DFT results

Compound; Space group; Functional; Cell volume per atom [Å^3/atom]
YAlTe3; No. 36; r2SCAN+rVV10; 34.3